[DFT (PBEsol)] HfSi8TaTiV in Cm, No. 8, -1% strain applied along the [010] axis: volume = 14 Å³/atom
[DFT-LDA] In2SSe in R3m, No. 160: bulk modulus = 38 GPa
[DFT (PBE)] AlN3ScY in P3m1, No. 156: calculated band gap = 0.3 eV
[DFT (r2SCAN)] Ge3In4O14Si in R-3m, No. 166, -2% strain applied along the [1-100] axis (remark: doubtful): hole mass (harmonic mean over directions) = 2.502 m_e
[DFT (PBE)] Ge3LuNi in Cmmm, No. 65: largest spin moment on one atom = 0.000 μB
[WC] KNdTe2 in R-3m, No. 166: calculated band gap = 0.0 eV
[DFT (PBEsol)] TbTe2 in P4/nmm, No. 129, +2.25% isotropic strain within the (001) plane: volume = 29 Å³/atom
[DFT (PBEsol)] NaO8Ta3 in Pmmn, No. 59, +2.4% strain applied along the [010] axis (remark: doubtful): hole mass (harmonic mean over directions) = 2.551 m_e